Computed values

We ran HSE06-D3(BJ)//r2SCAN+rVV10 on HfCl4 adsorbed on a full inhibitor layer of aniline (bound by aniline → aniline*; 3.3 per nm²) on amorphous HfO2 with 6.7 F per nm² (1.19 nm² cell) (remark: not checked against measurements; one patch of a glass that a learned potential made; the slab has a lower form) and found that its molecular ΔE_ads (negative for binding) is -0.68 eV. We ran optB88-vdW//r2SCAN+rVV10 on Mo(CO)6 adsorbed on a full inhibitor layer of pyrrole (bound by pyrrole → C4H4N* + ½ H2; 3.9 per nm²) on TiN(100) (clean surface) (1.78 nm² cell) (remark: not checked against measurements; the inhibitors move aside, over an unknown barrier) and found that its molecular ΔE_ads (negative for binding) is -0.71 eV. We ran rev-vdW-DF2//r2SCAN+rVV10 on tetrakis(dimethylamido)hafnium adsorbed on a full inhibitor layer of (3-aminopropyl)triethoxysilane (bound by APTES → SiC7H18NO2* + C2H5O*; 1.3 per nm²), less one molecule per cell, on bare tungsten(110) (1.48 nm² cell) (remark: not checked against measurements; the inhibitors move aside, over an unknown barrier) and found that its molecular ΔE_ads (negative for binding) is -2.02 eV. When N2H4 adsorbed on a full inhibitor layer of acetic acid (bound by AcOH + OH* → C2H3O2* + H2O; 0.7 per nm²) on methylated amorphous SiO2 (a model of SiOCH), with 2.8 Si-CH3 and 1.4 OH per nm² (1.45 nm² cell) is calculated with HSE06-D3(BJ)//r2SCAN+rVV10 (remark: r2SCAN+rVV10 missed its lab check on layers' densities and losses; one patch of a glass that a learned potential made; the slab may have a lower form), the molecular ΔE_ads (negative for binding) is -0.52 eV.